At the r2SCAN+rVV10 level, Mo(CO)6 adsorbed on a full inhibitor layer of 1,3-dimethylimidazol-2-ylidene (bound by IMe → C5H7N2* + ½ H2; 3.4 per nm²), less one molecule per cell, on clean (100)-oriented TiN surface (1.78 nm² supercell) (remark: not checked against measurements) shows a ΔE$_{ads}$ for the molecularly adsorbed state (negative = stable) of -1.08 eV. At the HSE06-D3(BJ)//r2SCAN+rVV10 level, bis(ethylcyclopentadienyl)ruthenium adsorbed on a full inhibitor layer of phenol (bound by phenol → C6H5O* + H*; 1.7 per nm²) on a-Si$_{3}$N$_{4}$ with 4.3 NH$_{2}$/nm² and 4.3 NH/nm² (1.16 nm² supercell) (remark: not checked against measurements; one patch of a glass that a learned potential made; the slab has a lower form) shows a ΔE$_{ads}$ for the molecularly adsorbed state (negative = stable) of -1.20 eV. At the optB88-vdW//r2SCAN+rVV10 level, HfCl4 adsorbed on a full inhibitor layer of (dimethylamino)trimethylsilane (bound by SiMe3(NMe2) + H* → SiC3H9* + C2H7N; 3.3 per nm²) on Si$_{0.5}$Ge$_{0.5}$(100) carrying OH on the Si and H on the Ge of each dimer, alternately on either side of the row (1.22 nm² supercell) (remark: not checked against measurements; one random arrangement of the alloy) shows a ΔE$_{ads}$ for the molecularly adsorbed state (negative = stable) of -0.47 eV. According to HSE06-D3(BJ)//r2SCAN+rVV10, tricarbonyl(trimethylenemethane)ruthenium adsorbed on a full inhibitor layer of butylphosphonic acid (bound by BuPO3H2 + OH* → PC4H10O3* + H2O; 3.4 per nm²) on amorphous MoO3 with 4.1 OH per nm² (a model of molybdenum's native oxide) (1.46 nm² cell) (remark: not checked against measurements; one patch of a glass that a learned potential made) has a ΔE$_{ads}$ for the molecularly adsorbed state (negative = stable) of -0.52 eV. According to rev-vdW-DF2//r2SCAN+rVV10, bis(cyclopentadienyl)ruthenium adsorbed on bare amorphous Al2O3 (1.11 nm² cell) (remark: this method missed its lab check on desorption; includes a rearrangement of the surface; one patch of a glass that a learned potential made) has a ΔE$_{ads}$ for the molecularly adsorbed state (negative = stable) of -1.17 eV. According to rev-vdW-DF2//r2SCAN+rVV10, tricarbonyl(trimethylenemethane)ruthenium adsorbed on chlorinated ($\bar{1}$11) surface of monoclinic HfO$_{2}$ with terminal and bridging Cl coverages of 2.3 and 6.9 nm⁻², respectively (1.31 nm² supercell) (remark: not checked against measurements; includes the strain of a crowded layer) has a ΔE$_{ads}$ for the molecularly adsorbed state (negative = stable) of -0.43 eV. At the optB88-vdW//r2SCAN+rVV10 level, triisobutylaluminium adsorbed on a full inhibitor layer of aniline (bound by aniline → C6H6N* + ½ H2; 2.7 per nm²) on bare W(110) (1.48 nm² cell) (remark: not checked against measurements) shows a ΔE$_{ads}$ for the molecularly adsorbed state (negative = stable) of -1.54 eV. At the rev-vdW-DF2//r2SCAN+rVV10 level, tricarbonyl(trimethylenemethane)ruthenium adsorbed on H–Si(110) (every top-layer Si singly H-terminated) (1.25 nm² supercell) (remark: not checked against measurements) shows a ΔE$_{ads}$ for the molecularly adsorbed state (negative = stable) of -0.35 eV. At the rev-vdW-DF2//r2SCAN+rVV10 level, dichlorobis(cyclopentadienyl)hafnium adsorbed on bare c-TaN(100) (distorted) (1.54 nm² supercell) (remark: not checked against measurements; a structure isn't fully relaxed; its electronic state is in doubt; the ideal slab's distortion is peculiar to this cell) shows a ΔE$_{ads}$ for the molecularly adsorbed state (negative = stable) of -2.21 eV. At the rev-vdW-DF2//r2SCAN+rVV10 level, bis(ethylcyclopentadienyl)ruthenium adsorbed on clean Ru(10$\bar{1}$0) (0.92 nm² supercell) (remark: this method missed its lab check on desorption; crowded by its periodic images; its electronic state is in doubt; r2SCAN+rVV10's magnetism here may be an artefact; the adsorbed molecule has a nearly broken bond) shows a ΔE$_{ads}$ for the molecularly adsorbed state (negative = stable) of -3.55 eV. At the rev-vdW-DF2//r2SCAN+rVV10 level, MoF6 adsorbed on a full inhibitor layer of 3-hexyne (bound by hexyne → C6H9* + ½ H2; 3.3 per nm²), less one molecule per cell, on clean Mo(110) (1.54 nm² supercell) (remark: not checked against measurements) shows a ΔE$_{ads}$ for the molecularly adsorbed state (negative = stable) of -2.66 eV. According to r2SCAN+rVV10, HfCl4 adsorbed on a full inhibitor layer of (dimethylamino)trimethylsilane (bound by SiMe3(NMe2) → SiC5H14N* + ½ H2; 2.0 per nm²) on bare Rh(111) (0.99 nm² cell) (remark: not checked against measurements; it binds more strongly between the inhibitors; r2SCAN+rVV10's magnetism here may be an artefact) has a ΔE$_{ads}$ for the molecularly adsorbed state (negative = stable) of -0.72 eV. At the RPBE//r2SCAN+rVV10 level, (1,3-cyclohexadiene)(p-cymene)ruthenium adsorbed on clean Co(0001) (1.47 nm² supercell) (remark: not checked against measurements; a lower, reacted state exists) shows a ΔE$_{ads}$ for the molecularly adsorbed state (negative = stable) of 1.06 eV. At the rev-vdW-DF2//r2SCAN+rVV10 level, tetrakis(dimethylamido)hafnium adsorbed on a full inhibitor layer of butyltrihydroxysilane (bound by Si(nBu)(OH)3 → SiC4H11O3* + ½ H2; 5.4 per nm²), less one molecule per cell, on bare Cu(111) (1.48 nm² cell) (remark: not checked against measurements; the reference layer relaxed to a lower form) shows a ΔE$_{ads}$ for the molecularly adsorbed state (negative = stable) of -0.50 eV. At the rev-vdW-DF2//r2SCAN+rVV10 level, bis(cyclopentadienyl)nickel adsorbed on methylated a-SiO$_{2}$ (SiOCH model) with 2.8 Si-CH$_{3}$ and 1.4 OH per nm² (1.45 nm² supercell) (remark: not checked against measurements; one patch of a glass that a learned potential made; the slab may have a lower form) shows a ΔE$_{ads}$ for the molecularly adsorbed state (negative = stable) of -0.55 eV. At the optB88-vdW//r2SCAN+rVV10 level, bis(cyclopentadienyl)ruthenium adsorbed on bare W-terminated WC(0001) (0.88 nm² supercell) (remark: not checked against measurements; a lower, reacted state exists; the adsorbed molecule has a nearly broken bond) shows a ΔE$_{ads}$ for the molecularly adsorbed state (negative = stable) of -1.87 eV. According to r2SCAN+rVV10, H2O adsorbed on a full inhibitor layer of butanethiol (bound by BuSH → C4H9S* + ½ H2; 5.4 per nm²) on clean Pt(111) (1.67 nm² supercell) (remark: this method missed its lab check on layers' densities and losses; the reference surface relaxed to a lower form) has a ΔE$_{ads}$ for the molecularly adsorbed state (negative = stable) of -0.30 eV. At the HSE06-D3(BJ)//r2SCAN+rVV10 level, MoCl5 adsorbed on a full inhibitor layer of butylphosphonic acid (bound by BuPO3H2 → PC4H10O3* + H*; 2.8 per nm²) on (0001) surface of wurtzite CoO bearing 5.7 bridging OH groups per square nanometre, representing cobalt native oxide (1.40 nm² supercell) (remark: not checked against measurements) shows a ΔE$_{ads}$ for the molecularly adsorbed state (negative = stable) of -1.40 eV. At the r2SCAN+rVV10 level, trimethylaluminium adsorbed on disordered RuO$_{2}$/Ru(0001) with 3.8 OH nm⁻², a stand-in for ruthenium's native oxide (1.57 nm² supercell) (remark: not checked against measurements; a lower, reacted state exists; includes a change of the surface's moments; includes a rearrangement of the surface; one patch of a glass that a learned potential made) shows a ΔE$_{ads}$ for the molecularly adsorbed state (negative = stable) of -2.31 eV. At the HSE06-D3(BJ)//r2SCAN+rVV10 level, H2 adsorbed on amorphous TiO$_{2}$ with 4.1 OH·nm⁻² following the surface reaction O-H* + Ru(cymene)(chd) → O-Ru(cymene)(chd·H)* (1.46 nm² supercell) (remark: not checked against measurements; one patch of a glass that a learned potential made) shows a ΔE$_{ads}$ for the molecularly adsorbed state (negative = stable) of -0.11 eV. At the rev-vdW-DF2//r2SCAN+rVV10 level, tetrakis(dimethylamido)hafnium adsorbed on a full inhibitor layer of butylphosphonic acid (bound by BuPO3H2 + OH* → PC4H10O3* + H2O; 1.4 per nm²), less one molecule per cell, on amorphous WO$_{3}$ with 4.1 × 10¹⁴ OH/cm² (model of W native oxide) (1.46 nm² supercell) (remark: not checked against measurements; one patch of a glass that a learned potential made) shows a ΔE$_{ads}$ for the molecularly adsorbed state (negative = stable) of -1.33 eV. According to HSE06-D3(BJ)//r2SCAN+rVV10, tetrakis(tert-butoxo)hafnium adsorbed on amorphous Si$_{2}$N$_{2}$O with surface coverages of 1.7 nm⁻² for NH$_{2}$, 3.4 nm⁻² for OH and 3.4 nm⁻² for NH (1.18 nm² supercell) (remark: not checked against measurements; a lower, reacted state exists; crowded by its periodic images; one patch of a glass that a learned potential made; the slab has a lower form) has a ΔE$_{ads}$ for the molecularly adsorbed state (negative = stable) of -1.33 eV. According to rev-vdW-DF2//r2SCAN+rVV10, MoCl5 adsorbed on a full inhibitor layer of (dimethylamino)trimethylsilane (bound by SiMe3(NMe2) → SiC5H14N* + ½ H2; 1.9 per nm²), less one molecule per cell, on clean Ir(111) (1.59 nm² supercell) (remark: not checked against measurements) has a ΔE$_{ads}$ for the molecularly adsorbed state (negative = stable) of -3.69 eV.